Simulation summary

[r²SCAN+D3(BJ)] In2AlAs2Sb in I-4m2, 6 GPa: calculated Eg^dir = 0.958 eV
[r2SCAN meta-GGA] ordered CdS0.25Se0.75 in Pmn21, 1.5 GPa: lowest ω_opt(Γ) (< 0 if imaginary) = 31.06 cm⁻¹
[LC-ωPBE] ordered Mg0.2Cd0.4Hg0.4Se in R3m (remark: doubtful: differences from other cells or methods may come from unequal k-meshes, smearings or other settings): calculated Eg^dir = 6.322 eV
[rev-vdW-DF2] lead tetrafluoride in I4/mmm, biaxially strained by +1% in the (001) plane: lowest ω_opt(Γ) (< 0 if imaginary) = 107.8 cm⁻¹
[MACE-MPA-0 (machine-learned potential)] YNiLiSi2 in I-4m2 (remark: without LO-TO splitting): top zone-centre optical mode = 502 cm⁻¹
[PET-MAD-S 1.6 (machine-learned potential)] ordered In0.4Ga0.2Al0.4As in R3m: ΔEf = -0.46 eV/atom
[r2SCAN meta-GGA] SrMg2P2O8 in P-3: εs = 7.0
[HSE06+D3(BJ)] HfPtS3Se in P3m1: ω_max(Γ) of the simulation cell = 351.4 cm⁻¹